Computed values

1. rocksalt MgO, osmium-on-magnesium substitution, charge 0, atom: Mg with 6 O at 2.10 to 2.11 Å, 3.0 Å from the defect: r2SCAN ΔSCF (remark: such values missed their lab check, which had only other elements; the frozen core may make Mg's shifts 10 to 20% too large) Mg 2p core-level binding energy shift from the defect-free crystal 0.04 eV, Mg 2p initial-state CLS vs. defect-free bulk 0.06 eV, final-state relaxation contribution to the Mg 2p BE shift from the perfect-lattice value -0.02 eV
2. h-BN, defect pair of a magnesium-on-boron substitution and a magnesium-on-boron substitution, at the measured lattice, charge 0, atom: Mg with 5 N at 1.95 to 2.43 Å and 2 B at 2.34 to 2.43 Å, part of the defect: HSE06 ΔSCF on r2SCAN geometries (remark: such values missed their lab check, which had only other elements; the frozen core may make Mg's shifts 10 to 20% too large) Mg 2p XPS chemical shift vs. Mg on the B site (q = -1) 2.83 eV